{"formula": "amorphous InGaZnO4 generated with a cooling rate of 3 K/ps", "case": "O atom (bonded to 2 In and 1 Zn; 3.45 Å from the defect) at an O vacancy (charge +2; the missing O was bonded to 1 In, 1 Ga and 2 Zn; nearest metals Zn at 2.1 Å, Zn at 2.3 Å, In at 2.5 Å, Zn at 3.0 Å and Ga at 3.1 Å)", "xc": "LAK on r2SCAN geometries", "remark": "such values missed their lab check; a learned potential made the glass; includes a lasting rearrangement of the glass", "¹⁷O QCC (C_Q) [MHz]": 4.58}
{"formula": "alpha-quartz SiO2", "sg": "P3221, No. 154", "case": "C–B complex (C_{O}–B_{Si}), charge +1, C1 symmetry, local vibrational mode: the 3rd highest of 4", "xc": "DFT-r2SCAN", "kinetic energy distribution (KED) fraction for the B atom in the defect": 0.38, "normalized kinetic energy distribution (KED) weight in the mode for a neighboring O atom 1.34 Å away from the defect's B": 0.26, "normalized kinetic energy distribution (KED) weight in the mode for a neighboring O atom 1.33 Å away from the defect's B": 0.21, "kinetic energy distribution (KED) fraction for the C atom in the defect": 0.05, "normalized kinetic energy distribution (KED) weight in the mode for a neighboring O atom 1.28 Å away from the defect's C": 0.03, "polar angle θ of the displacement relative to c (defect B) [°]": 19}